{"formula": "PdPtGa4", "sg": "No. 123", "xc": "r2SCAN meta-GGA", "states at Fermi level with spin-orbit coupling [per eV per atom]": 0.35}
{"formula": "TiMoAs2", "sg": "P-3m1", "xc": "r2SCAN meta-GGA", "width of hyperbolic range [eV]": 0.00, "mean interband ε2 from 800 to 2500 nm": 39}
{"formula": "Ti6RhGa", "sg": "Amm2", "xc": "r2SCAN meta-GGA", "nearest neighbours (Ti–Rh) [Å]": 2.68, "nearest neighbours (Ti–Ti) [Å]": 2.71, "nearest neighbours (Ti–Ga) [Å]": 2.72}
{"formula": "C16H12Ag2N8", "sg": "No. 2", "xc": "r2SCAN+rVV10", "mean Bader basin volume (Ag) [Å³]": 20.6, "mean Bader basin volume (C) [Å³]": 9.3, "mean Bader basin volume (N) [Å³]": 17.9, "mean Bader basin volume (H) [Å³]": 6.6}
{"formula": "SrCaAl", "sg": "No. 62", "xc": "r2SCAN meta-GGA", "states at the Fermi level per eV per atom of its element (Sr 4d)": 0.51, "states at the Fermi level per eV per atom of its element (Ca 3d)": 0.41, "states at the Fermi level per eV per atom of its element (Al 3p)": 1.15}
{"formula": "MnIr5Al4", "sg": "No. 123", "xc": "r2SCAN meta-GGA", "shear modulus [GPa]": 134, "Young's modulus [GPa]": 339, "Poisson ratio": 0.27, "density [g/cm³]": 13.8, "hydrostatic bulk modulus [GPa]": 243, "universal anisotropy index": 0.04}
{"formula": "CaRhIr2Ga4", "sg": "No. 166", "xc": "r2SCAN meta-GGA", "computed band gap [eV]": 0.00}
{"formula": "LiEu4B3N6", "sg": "Im-3m", "xc": "r2SCAN meta-GGA", "shear modulus [GPa]": 42.2, "Young's modulus [GPa]": 108, "Poisson ratio": 0.28, "density [g/cm³]": 6.18, "hydrostatic bulk modulus [GPa]": 82.4, "universal anisotropy index": 0.01, "observed": "density = 5.93 g/cm³ (cubic, X-ray density)"}